Calculated properties

| Compound | Symmetry | System | Method | Remark | Result | experiment |
|---|---|---|---|---|---|---|
| BeTlBr3 | C2/m | - | GAM | - | me* 0.54 m_0 | - |
| ordered Mg₀.₃₇₅Cd₀.₆₂₅S₀.₇₅Se₀.₂₅ | Cm, #8 | neutral vacancy on the magnesium sublattice (V_{Mg}) (next to 3 S and 1 Se), 32-atom cell, from the pure elements | DFT-PBEsol | - | formation energy E_f 5.5 eV | - |
| Ni7Ge | P-6m2 | Co substituting for Ni (site 1 of 3), 2.38% Co | DFT-r2SCAN | - | electronic density of states near the Fermi level (within about 0.4 eV) 1.080 states/eV per atom; spin polarization near the Fermi level -62.68 %; total magnetic moment per cell 24.37 Bohr magnetons; maximum local spin moment 2.128 Bohr magnetons | - |
| calcium lanthanum zirconium oxide (CaLa₂ZrO₆) | P2₁/c, #14 | (010) surface plane, 12.0 Å film | DFT (LDA) | - | E_vac − E_VBM 5.7 eV | - |
| rhombohedral barium cerate | R3̄c, #167 | - | DFT-PBEsol | - | formation enthalpy -3.3 eV atom⁻¹ | BaCeO3 (perovskite, Pnma): formation enthalpy = -3.5002 eV/atom (powder, 298 K, solution calorimetry) |
| La-Au-Ag compound La₃Au₂Ag₃ | P6̄2m, #189 | - | optPBE-vdW | doubtful: it includes the strain energy of another functional's geometry | formation enthalpy -0.6 eV atom⁻¹ | - |
| platinum nickel silicide (PtNi₂Si₃) | R3m, #160 | neutral silicon on the platinum site (Si_{Pt}), 24-atom cell | DFT-HSE06 | - | electronic density of states near the Fermi level (within about 0.4 eV) 0.276 states/eV per atom | - |
| ordered Hf₀.₃₇₅Zr₀.₆₂₅N | P3m1, #156 | tantalum substitutional on zirconium (Ta_{Zr}) (site 2 of 5), 20% Ta | DFT-r2SCAN | - | electronic density of states near the Fermi level (within about 0.4 eV) 0.256 states/eV per atom | - |
| MgAg2GeS4 | Pmn21 | Sn substituting for Ge, 1 in 4 | OFR2 | - | calculated largest Eg near the Fermi energy 1.074 eV; calculated HOMO-LUMO energy gap ΔEHL 1.074 eV | - |
| cesium palladium bromide (CsPdBr₃) | C2/m, #12 | (010) surface plane, 21.4 Å film | mBEEF | doubtful: it includes the strain energy of another functional's geometry | surface energy per unit area 0.1 J/m^2 | - |
| vanadium molybdenum germanide (VMoGe₄) | Cmme, #67 | - | PET-OMat-S (machine-learned potential) | - | bulk modulus B0 145 GPa | - |
| InSbSe | - | Pb substituting for Sb (site 2 of 2) in a sheet, 1 in 12 | r2SCAN+rVV10 | - | total magnetic moment per cell 1 Bohr magnetons; maximum local spin moment 0.116 Bohr magnetons | - |
| Hf2Pd | Fd-3m | neutral Pd interstitial, 24-atom cell | DFT-PBEsol | - | electronic density of states near the Fermi level (within about 0.4 eV) 1.015 states/eV per atom | - |
| calcium magnesium phosphide (CaMg₅P₄) | P3̄m1, #164 | (112̄0) surface plane, 4.2 Å film | DFT-PBEsol | - | calculated energy gap 1.3 eV | - |
| ordered InP₀.₄As₀.₄Sb₀.₂ | Cm, #8 | neutral antimony on the indium site (Sb_{In}) (next to 3 P and 1 Sb), 30-atom cell, from the pure elements | DFT-PBEsol | - | formation energy E_f 1.7 eV | - |
| TiW2 | I4/mmm | (001) surface, 19.0 Å film | DFT-r2SCAN | - | surface energy per unit area 4.6 J/m^2 | - |
| Sc₄InGeC₂ | P6̄m2, #187 | neutral scandium on the germanium site (Sc_{Ge}), 32-atom cell | MS-B86bl | - | electronic density of states near the Fermi level (within about 0.4 eV) 0.496 states/eV per atom | - |
| Zr-Ti-Au compound Zr₂TiAu | P4/mmm, #123 | (110) surface plane, 8.8 Å film | DFT-PBEsol | - | electronic density of states near the Fermi level (within about 0.2 eV) 1.218 states/eV per atom | - |
| ordered Sn₀.₅Ge₀.₅Bi₂Se₄ | Cm, #8 | isolated sheet, 2 layers | DFT (LDA) | doubtful: the k-mesh, or the interpolation on it, may be too coarse | work function 5.8 eV | - |
| barium hafnium nitride (BaHfN₂) | P4/nmm, #129 | titanium substitutional on hafnium (Ti_{Hf}), 1 in 8 | r2SCAN+rVV10 | - | ΔE_sub 0.3 eV | - |
| Zr₆CN₂ | P3̄1m, #162 | neutral vacancy on the nitrogen sublattice (V_{N}), 27-atom cell | DFT-r2SCAN | - | average outward movement of the atoms coordinating the defect site 0.080 Å; maximum host-atom displacement Δr_max 0.080 Å | - |
| Ge₆Si₅C₃ | Cm, #8 | neutral native germanium interstitial (Geᵢ), 28-atom cell | DFT-PBEsol | - | electronic density of states near the Fermi level (within about 0.4 eV) 0.146 states/eV per atom | - |
| scandium indium titanium selenide (Sc₃In₃TiSe₈) | R3̄m, #166 | - | DFT-r2SCAN | - | unit-cell edge length a 7.692 Å; c 22.79 Å | - |
| calcium yttrium zirconium arsenide (CaY₂ZrAs₄) | P2/m, #10 | barium substitutional on calcium (Ba_{Ca}), 1 in 4 | DFT-HSE06 | - | ΔE_sub 1.3 eV | - |
| D0c Pt₃Al | - | - | rVV10 | - | electronic density of states near the Fermi level (within about 0.4 eV) 0.510 states/eV per atom | - |
| zinc aluminum telluride (Zn₂AlTe₄) | P4̄2m, #111 | manganese substitutional on zinc (Mn_{Zn}), 1 in 8 | optB86b-vdW | - | electronic density of states near the Fermi level (within about 0.4 eV) 0.505 states/eV per atom; spin polarization near the Fermi level 16.33 %; total magnetic moment per cell 2.574 Bohr magnetons; maximum local spin moment 3.693 Bohr magnetons | - |
| La4N2O3 | C2/m | - | DFT-HSE06 | - | formation enthalpy -2.5 eV atom⁻¹ | - |
| Sc-Ag compound ScAg₄ | I4/m, #87 | (110) surface plane, 9.2 Å film | AM05 | - | work function 3.9 eV | - |
| niobium ditelluride (NbTe₂) | P6̄m2, #187 | isolated sheet, 1 layer | DFT (LDA) | - | work function 5.3 eV | - |
| Ba-Au-Ag compound Ba₅AuAg₄ | P4/mmm, #123 | (110) surface plane, 8.5 Å film | HISS | - | calculated energy gap 0.0 eV | - |
| wolframite-type ScTaO4 | P2/c | - | TPSSh | - | calculated largest Eg near the Fermi energy 5.195 eV; calculated HOMO-LUMO energy gap ΔEHL 5.195 eV | - |
| HfTiGe | P4/nmm | Nb substituting for Hf, 1 in 8 | optB88-vdW | - | electronic density of states near the Fermi level (within about 0.4 eV) 0.768 states/eV per atom | - |